A neutral Co vacancy in Nb20Co3Pt6Al [P2/m] was studied in r²SCAN, where its change of the net moment by a vacancy equals 1.21 μB. The neutral O vacancy in ZrAs<sub>2</sub>O<sub>7</sub> [P2<sub>1</sub>/c] was studied in r²SCAN, where its change of the net moment by a vacancy equals 0.00 μB. The neutral N vacancy in TiMnN<sub>2</sub> [P-3m1] was studied in r²SCAN, where its change of the net moment by a vacancy equals 0.17 μB. Within r²SCAN, the neutral Sc vacancy in AlSc [Pbam] is found to have a change of the net moment by a vacancy of 0.00 μB. Within r²SCAN, a neutral Cd vacancy in Pt5Cd2AlSi7 [R3m] is found to have a change of the net moment by a vacancy of 0.00 μB. Within r²SCAN, the neutral O vacancy in Pa<sub>2</sub>NdO<sub>6</sub> [P-3m1] (remark: 4f moments left out) is found to have a change of the net moment by a vacancy of 0.24 μB. Within r²SCAN, the neutral Be vacancy in BeLi<sub>4</sub>O<sub>3</sub> [P-1] is found to have a change of the net moment by a vacancy of 2 μB. Within GGA-PBEsol, the neutral In vacancy in InCdRhZr<sub>7</sub> [P4/mmm] is found to have a change of the net moment by a vacancy of 0.00 μB. Within r²SCAN, the neutral O vacancy in WBi<sub>2</sub>O<sub>6</sub> [C2/m] is found to have a change of the net moment by a vacancy of 0.00 μB. Within r²SCAN, the neutral Y vacancy in RhNi<sub>2</sub>Y<sub>3</sub>As<sub>3</sub> [Cmcm] is found to have a change of the net moment by a vacancy of 0.00 μB. Within r²SCAN, the neutral N vacancy in Hf<sub>2</sub>Y<sub>2</sub>N<sub>3</sub> [C2/m] is found to have a change of the net moment by a vacancy of 0.00 μB. Within r²SCAN, the neutral N vacancy in MoMn<sub>4</sub>N<sub>5</sub> [P6<sub>3</sub>/mmc] is found to have a change of the net moment by a vacancy of 0.07 μB.